Simulation summary

Calculations on a gold interstitial defect (Au_i) in 4H-carborundum (#186) (net spin 1 μB at charge +2 and 0 μB at charge +1, in a metastable form at charge +1) with HISS (remark: this method missed its lab check) yield a (2+/+) level relative to the valence band maximum of 0.73 eV and a (2+/+) level's depth below the conduction band minimum of 2.95 eV.
Calculations on the aqueous Sc(OH)2(H2O)-NHSc(OH)2(H2O) + HF reaction (Sc–N cleavage, ScN cluster model) (3 further explicit waters, etchant at 1 mol/L, a path on which the metal first binds the new group) with LC-ωPBE-D3(BJ)/SMD//B3LYP-D4 (remark: this method missed its lab check; the change with temperature is unreliable; the metal has fewer neighbors than in many solids, so may react far more easily than its film; the metal may hold too few waters; ωB97M-V's barriers on metals are below measured ones; forms with a further bridge, which can be much lower, were left out) yield a base-10 logarithm of the per-bond Eyring rate in s⁻¹ at 80 °C and an etchant concentration of 1 mol L⁻¹ of 3.6.
Calculations on gaseous HfPh(OMe)3⁻ (doublet, anion of: trimethoxo(phenyl)hafnium) with ωB97X-D3(BJ) (remark: the ion is at best metastable) yield a Hf Hirshfeld charge of 0.48 e, a Hirshfeld charge on the phenyl ligand of -0.45 e, an algebraically smallest sum of Hirshfeld atomic charges over one CH₃O ligand of -0.35 e, a highest charge on one methoxido ligand from Hirshfeld population analysis of -0.33 e, a Hirshfeld spin population on the Hf atom of 0.77 and a Hirshfeld spin population on the phenyl ligand of 0.05.
Calculations on H at a vacancy trap on the Al sublattice of vanadium aluminium carbide (#194) (H next to 3 V) with DFT (r2SCAN) (remark: not checked against measurements) yield a binding energy of interstitial hydrogen to the vacancy excluding ZPE (positive for attraction) of 1.09 eV and an Eb of interstitial H to the vacancy (with ZPE, Eb > 0 for attraction) of 1.06 eV.
Calculations on O in place of one Ti atom in the top plane of the Ti(0001) surface (O relaxes off the site) with r2SCAN+rVV10 on rescaled rev-vdW-DF2 geometries (remark: the same calculation in rev-vdW-DF2 missed its lab check on pure metals; magnetic, but relaxed without spin; metastable, as the impurity lies lower away from the site) yield an E_sub (O from H2O(g) − H2(g), Ti to Ti(s)) of -2.68 eV and a ΔE_seg (this site minus the equivalent site at 4.5 Å depth) of -1.27 eV.
Calculations on a surface Si atom (bonded to 3 Co and 2 Si, and to C and W of the adsorbate; 0.1 Å below the adsorbate-free surface's top heavy atom) beside intact adsorbed W(CO)6 on clean Si-Co-Si trilayer-terminated CoSi2(111) (coverage 0.91 per nm²) with r2SCAN+rVV10 (remark: partly dissociated, with a bond stretched by over 18%; at best metastable, as a reacted form is lower) yield a min. Si-Co bond distance of 2.22 Å, a largest bonded Si–Co distance of 2.26 Å, a min. Si-Si bond distance of 2.52 Å, a largest bonded Si–Si distance of 2.62 Å, a Si–C bond length to the adsorbate of 2.17 Å and a Si–W bond length to the adsorbate of 2.60 Å.
Calculations on the gas-phase electron–MgCl(NCO) collision process yielding the Mg(NCO)⁺ fragment ion, a neutral Cl atom and 2 free electrons with CCSD(T)//ωB97X-D3(BJ) (remark: not checked against measurements) yield a reaction threshold energy from thermochemistry at 0 K of 12.52 eV.
Calculations on the reaction C6H4N3* + H2O → benzotriazole + OH* at a full inhibitor layer of benzotriazole (bound by benzotriazole + OH* → C6H4N3* + H2O; 2.1 per nm²) on OH-terminated amorphous SiO2 (4.1 OH nm⁻²) (1.45 nm² cell, gas at 10 Pa) with transition-state theory on r2SCAN+rVV10 (remark: this method missed its lab check on layers' densities and losses; one patch of a glass that a learned potential made; the slab has a lower form) yield an Arrhenius activation energy for product desorption into the gas phase at 250 °C of 0.66 eV, a log10 A (s⁻¹) for desorption of the gaseous product at 250 °C of 16.9 and a log10 of the first-order rate constant for desorption of the gaseous product in s⁻¹ at 250 °C of 10.5.